PW91 run on Cd₂Y in P6/mmm finished: mean density of states in a window of roughly ±0.2 eV centred on EF = 0.729 states/eV per atom, average vF = 5.233 10⁵ m/s
RPBE run on MoVZrSi₆ in P2, under biaxial strain of -0.8% in the (001) plane finished: mean density of states in a window of roughly ±0.2 eV centred on EF = 0.358 states/eV per atom
rev-vdW-DF2 run on germanium difluoride in Pnma, ε = +3% along [010], all other strain components zero finished: electron band mass = 1.05 m_e
PBEsol run on NaGe2 in P-3m1 finished: bulk modulus B0 = 34 GPa
r2SCAN run on VO2 in Pnnm, on the lattice of MnO2 finished: mean density of states in a window of roughly ±0.2 eV centred on EF = 0.687 states/eV per atom, highest spin moment of any atom = 0.689 μ_B
LAK run on W2MoO9 in Cmmm, -1.5% biaxial strain in the (001) plane finished: calculated band gap = 0.73 eV
CHGNet 0.3.0+D3(BJ) (machine-learned potential) run on HgMgI₄ in P-4m2 (remark: without LO-TO splitting) finished: maximum zone-center phonon frequency (no LO-TO splitting) = 275 cm^-1
PBEsol run on TiSc₂SrO₆ in Imm2 finished: average volume per atom = 12.2 Å^3/atom
Stillinger-Weber (force field) run on HgCd₄Se₂Te₃ in Imm2, under biaxial strain of -0.5% in the (100) plane finished: E_strain = 0.428 meV per atom, average of the two in-plane principal stresses (tension taken as positive) = -0.431 GPa
PBEsol run on In₂PAs in P-4m2, ε_[001] = +2.25%, uniaxial finished: average lateral strain = -0.729 %
PBE run on FePtNi in P3m1, -1.5% biaxial strain in the (0001) plane finished: calculated band gap = 0.00 eV
r2SCAN run on rock salt manganese(II) oxide (remark: not the ground state) finished: mean density of states in a window of roughly ±0.2 eV centred on EF = 0.037 states/eV per atom, electron spin polarization in an energy window around EF = 42.03 %, highest spin moment of any atom = 4.547 μ_B [experimental value: ordered moment 5 μB (for Mn, neutron diffraction)]